Calculated properties

| Formula | Space group | Case | Theory | Remark | A_iso(¹³⁹La) [MHz] | Anisotropic ¹³⁹La hyperfine coupling constant b (A∥ = a + 2b) [MHz] |
|---|---|---|---|---|---|---|
| hexagonal lanthanum oxide | P-3m1 | nearest-neighbor Al_La–v_O pair, charge -1, spin 1/2, on the O site with 4 La at a mean 2.39 Å, about Cs symmetry, nucleus: La with 7 O at 2.36 to 2.83 Å, 3.79 Å from the atom with the most spin, mean of 2 alike | PBEsol on HSE06 geometries | hardly checked against measurements for such a metal; the orbital term is left out, and may be large; the isotropic part lacks core polarization | -2.19 | 1.95 |